According to MACE-MPA-0 (machine-learned potential), tetragonal Bi3Pd4 (I4/mmm) has a second-order elastic constant C44 of 16.92 GPa, a Voigt-Reuss-Hill Poisson ratio ν_VRH of 0.402, a polycrystalline longitudinal sound velocity of 3.127 km s⁻¹, a transverse elastic wave velocity in the polycrystal of 1.264 km s⁻¹ and a θD from the mean sound velocity of 155.4 K. At the PET-MAD-S 1.6 (machine-learned potential) level, trigonal TaTi2HfN4 (P3m1) shows a second-order elastic constant C44 of 162.8 GPa and a Voigt-Reuss-Hill Poisson ratio ν_VRH of 0.190. According to PET-MAD-S 1.6 (machine-learned potential), tetragonal SnCd2GeP4 (I-4) has a second-order elastic constant C44 of 42.09 GPa, a Voigt-Reuss-Hill Poisson ratio ν_VRH of 0.297, a polycrystalline longitudinal sound velocity of 4.784 km s⁻¹, a transverse elastic wave velocity in the polycrystal of 2.571 km s⁻¹ and a θD from the mean sound velocity of 296.4 K. According to PET-OMat-S (machine-learned potential), tetragonal Al2Co2Ti (I4mm) has a second-order elastic constant C44 of 103.0 GPa, a Voigt-Reuss-Hill Poisson ratio ν_VRH of 0.274, a polycrystalline longitudinal sound velocity of 6.711 km s⁻¹, a transverse elastic wave velocity in the polycrystal of 3.746 km s⁻¹ and a θD from the mean sound velocity of 529.9 K. At the DFT (r2SCAN) level, hexagonal HfK2F6 (P-62m) shows a second-order elastic constant C44 of 23.89 GPa, a Voigt-Reuss-Hill Poisson ratio ν_VRH of 0.291, a polycrystalline longitudinal sound velocity of 4.520 km s⁻¹, a transverse elastic wave velocity in the polycrystal of 2.455 km s⁻¹ and a θD from the mean sound velocity of 342.2 K. At the PET-OMat-S (machine-learned potential) level, Ti3MoRu2 (P4/mmm) shows a second-order elastic constant C44 of 58.96 GPa, a Voigt-Reuss-Hill Poisson ratio ν_VRH of 0.334, a polycrystalline longitudinal sound velocity of 5.997 km s⁻¹, a transverse elastic wave velocity in the polycrystal of 2.995 km s⁻¹ and a θD from the mean sound velocity of 405.5 K. At the PET-OMat-S (machine-learned potential) level, tetragonal Rh4MnTi5 (P4/mmm) shows a second-order elastic constant C44 of 57.38 GPa, a Voigt-Reuss-Hill Poisson ratio ν_VRH of 0.365, a polycrystalline longitudinal sound velocity of 5.608 km s⁻¹, a transverse elastic wave velocity in the polycrystal of 2.588 km s⁻¹ and a θD from the mean sound velocity of 355.2 K. At the PET-OMAD-S (machine-learned potential) level, tetragonal SnScSr (P4/nmm) shows a second-order elastic constant C44 of 20.70 GPa, a Voigt-Reuss-Hill Poisson ratio ν_VRH of 0.271, a polycrystalline longitudinal sound velocity of 3.891 km s⁻¹, a transverse elastic wave velocity in the polycrystal of 2.182 km s⁻¹ and a θD from the mean sound velocity of 232.7 K. According to SevenNet-0 (machine-learned potential), trigonal TlSbTeO6 (P312) has a second-order elastic constant C44 of 12.89 GPa, a Voigt-Reuss-Hill Poisson ratio ν_VRH of 0.297, a polycrystalline longitudinal sound velocity of 3.686 km s⁻¹, a transverse elastic wave velocity in the polycrystal of 1.980 km s⁻¹ and a θD from the mean sound velocity of 254.8 K. At the MACE-MPA-0 (machine-learned potential) level, trigonal SnAu2In2 (P-3m1) shows a second-order elastic constant C44 of 8.11 GPa, a Voigt-Reuss-Hill Poisson ratio ν_VRH of 0.428, a polycrystalline longitudinal sound velocity of 2.341 km s⁻¹, a transverse elastic wave velocity in the polycrystal of 0.830 km s⁻¹ and a θD from the mean sound velocity of 96.41 K. According to MACE-MPA-0 (machine-learned potential), tetragonal ZnHgSe2 (I-42d) has a second-order elastic constant C44 of 26.72 GPa, a Voigt-Reuss-Hill Poisson ratio ν_VRH of 0.335, a polycrystalline longitudinal sound velocity of 3.273 km s⁻¹, a transverse elastic wave velocity in the polycrystal of 1.632 km s⁻¹ and a θD from the mean sound velocity of 181.6 K. According to SevenNet-0 (machine-learned potential), Pt4Ni5 (I4/mmm) has a second-order elastic constant C44 of 128.4 GPa, a Voigt-Reuss-Hill Poisson ratio ν_VRH of 0.356, a polycrystalline longitudinal sound velocity of 4.568 km s⁻¹, a transverse elastic wave velocity in the polycrystal of 2.158 km s⁻¹ and a θD from the mean sound velocity of 307.1 K. According to PET-OMat-S (machine-learned potential), hexagonal Sn2Ni4YLa (P-6m2) has a second-order elastic constant C44 of 40.29 GPa, a Voigt-Reuss-Hill Poisson ratio ν_VRH of 0.307, a polycrystalline longitudinal sound velocity of 4.280 km s⁻¹, a transverse elastic wave velocity in the polycrystal of 2.260 km s⁻¹ and a θD from the mean sound velocity of 283.1 K. At the MACE-MPA-0 (machine-learned potential) level, tetragonal Sn2RhZnSr (P4/nmm) shows a second-order elastic constant C44 of 18.97 GPa, a Voigt-Reuss-Hill Poisson ratio ν_VRH of 0.363, a polycrystalline longitudinal sound velocity of 3.417 km s⁻¹, a transverse elastic wave velocity in the polycrystal of 1.586 km s⁻¹ and a θD from the mean sound velocity of 185.0 K. At the MACE-MPA-0 (machine-learned potential) level, hexagonal In2ZnIr (P63/mmc) shows a second-order elastic constant C44 of 25.28 GPa, a Voigt-Reuss-Hill Poisson ratio ν_VRH of 0.369, a polycrystalline longitudinal sound velocity of 3.726 km s⁻¹, a transverse elastic wave velocity in the polycrystal of 1.697 km s⁻¹ and a θD from the mean sound velocity of 214.1 K. According to EAM (force field), rhombohedral Cu2AgNi (R-3m) has a second-order elastic constant C44 of 27.22 GPa, a Voigt-Reuss-Hill Poisson ratio ν_VRH of 0.382, a polycrystalline longitudinal sound velocity of 4.107 km s⁻¹, a transverse elastic wave velocity in the polycrystal of 1.793 km s⁻¹ and a θD from the mean sound velocity of 254.1 K. At the EAM (force field) level, tetragonal Ni3PtCo (I4mm) shows a second-order elastic constant C44 of 98.50 GPa, a Voigt-Reuss-Hill Poisson ratio ν_VRH of 0.347, a polycrystalline longitudinal sound velocity of 4.649 km s⁻¹, a transverse elastic wave velocity in the polycrystal of 2.248 km s⁻¹ and a θD from the mean sound velocity of 332.7 K. According to MEAM (force field), tetragonal PtV8 (I4/mmm) has a second-order elastic constant C44 of 65.77 GPa, a Voigt-Reuss-Hill Poisson ratio ν_VRH of 0.338, a polycrystalline longitudinal sound velocity of 5.583 km s⁻¹, a transverse elastic wave velocity in the polycrystal of 2.760 km s⁻¹ and a θD from the mean sound velocity of 382.6 K. At the PET-OMAD-S (machine-learned potential) level, rhombohedral AgPtRu2 (R3m) shows a second-order elastic constant C44 of 54.88 GPa, a Voigt-Reuss-Hill Poisson ratio ν_VRH of 0.321, a polycrystalline longitudinal sound velocity of 4.885 km s⁻¹, a transverse elastic wave velocity in the polycrystal of 2.509 km s⁻¹ and a θD from the mean sound velocity of 342.6 K. At the PET-MAD-S 1.6 (machine-learned potential) level, tetragonal Ta3As (I-4) shows a second-order elastic constant C44 of 70.80 GPa, a Voigt-Reuss-Hill Poisson ratio ν_VRH of 0.321, a polycrystalline longitudinal sound velocity of 4.419 km s⁻¹, a transverse elastic wave velocity in the polycrystal of 2.268 km s⁻¹ and a θD from the mean sound velocity of 293.7 K. According to PET-OMat-S (machine-learned potential), Ir4Ni4Pd (I4/mmm) has a second-order elastic constant C44 of 136.8 GPa, a frequency of the highest optical mode at Γ in the computed cell of 230.0 cm^-1, an enthalpy of mixing ΔH_mix from the I4/mmm end members Ir4Ni5 and Ir4Pd5 of 38.49 meV/atom, a Voigt-Reuss-Hill Poisson ratio ν_VRH of 0.302, a polycrystalline longitudinal sound velocity of 4.997 km s⁻¹ and a transverse elastic wave velocity in the polycrystal of 2.661 km s⁻¹. According to MACE-MPA-0 (machine-learned potential), trigonal AgIr2Mg6 (P-3m1) has a second-order elastic constant C44 of 22.74 GPa, a Voigt-Reuss-Hill Poisson ratio ν_VRH of 0.340, a polycrystalline longitudinal sound velocity of 4.265 km s⁻¹, a transverse elastic wave velocity in the polycrystal of 2.098 km s⁻¹ and a θD from the mean sound velocity of 270.9 K. According to MACE-MPA-0 (machine-learned potential), tetragonal AgSb3Te4 (I4/mmm) has a second-order elastic constant C44 of 9.44 GPa, a Voigt-Reuss-Hill Poisson ratio ν_VRH of 0.318, a polycrystalline longitudinal sound velocity of 3.135 km s⁻¹, a transverse elastic wave velocity in the polycrystal of 1.619 km s⁻¹ and a θD from the mean sound velocity of 172.8 K. According to MACE-MPA-0 (machine-learned potential), tetragonal RhMo2Ta3 (P4/mmm) has a second-order elastic constant C44 of 75.13 GPa, a Voigt-Reuss-Hill Poisson ratio ν_VRH of 0.338, a polycrystalline longitudinal sound velocity of 5.183 km s⁻¹, a transverse elastic wave velocity in the polycrystal of 2.567 km s⁻¹ and a θD from the mean sound velocity of 335.8 K. According to PET-MAD-S 1.6 (machine-learned potential), rhombohedral TiHf6N7 (R-3m) has a second-order elastic constant C44 of 180.3 GPa and a Voigt-Reuss-Hill Poisson ratio ν_VRH of 0.257. At the SevenNet-l3i5 (machine-learned potential) level, HfFe4Ge2 (P42/mnm) shows a second-order elastic constant C44 of 55.59 GPa, a Voigt-Reuss-Hill Poisson ratio ν_VRH of 0.385, a polycrystalline longitudinal sound velocity of 4.481 km s⁻¹, a transverse elastic wave velocity in the polycrystal of 1.938 km s⁻¹ and a θD from the mean sound velocity of 275.9 K. According to PET-MAD-S 1.6 (machine-learned potential), YSc2In2N5 (R3m) has a second-order elastic constant C44 of 89.88 GPa and a Voigt-Reuss-Hill Poisson ratio ν_VRH of 0.248. According to PET-OMat-S (machine-learned potential), trigonal Al4Fe3Mn2 (P-3m1) has a second-order elastic constant C44 of 37.87 GPa, a Voigt-Reuss-Hill Poisson ratio ν_VRH of 0.347, a polycrystalline longitudinal sound velocity of 5.382 km s⁻¹, a transverse elastic wave velocity in the polycrystal of 2.602 km s⁻¹ and a θD from the mean sound velocity of 374.7 K. At the SevenNet-l3i5 (machine-learned potential) level, tetragonal PdRb2H4 (P42/mnm) shows a second-order elastic constant C44 of 4.63 GPa, a Voigt-Reuss-Hill Poisson ratio ν_VRH of 0.332, a polycrystalline longitudinal sound velocity of 2.757 km s⁻¹, a transverse elastic wave velocity in the polycrystal of 1.382 km s⁻¹ and a θD from the mean sound velocity of 165.5 K. According to MACE-MPA-0 (machine-learned potential), tetragonal InZrSc2 (I-4m2) has a second-order elastic constant C44 of 56.35 GPa, a Voigt-Reuss-Hill Poisson ratio ν_VRH of 0.258, a polycrystalline longitudinal sound velocity of 4.800 km s⁻¹, a transverse elastic wave velocity in the polycrystal of 2.741 km s⁻¹ and a θD from the mean sound velocity of 319.7 K. According to PET-OMat-S (machine-learned potential), tetragonal HfY4CN4 (I4/m) has a second-order elastic constant C44 of 125.2 GPa, a frequency of the highest optical mode at Γ in the computed cell of 524.0 cm^-1, an enthalpy of mixing ΔH_mix from the I4/m end members Y4HfN5 and Y4HfC5 of -51.09 meV/atom, a Voigt-Reuss-Hill Poisson ratio ν_VRH of 0.196, a polycrystalline longitudinal sound velocity of 6.849 km s⁻¹ and a transverse elastic wave velocity in the polycrystal of 4.212 km s⁻¹. At the PET-OMat-S (machine-learned potential) level, trigonal Zn2AuY3 (P-3m1) shows a second-order elastic constant C44 of 28.84 GPa, a Voigt-Reuss-Hill Poisson ratio ν_VRH of 0.294, a polycrystalline longitudinal sound velocity of 3.898 km s⁻¹, a transverse elastic wave velocity in the polycrystal of 2.105 km s⁻¹ and a θD from the mean sound velocity of 245.8 K.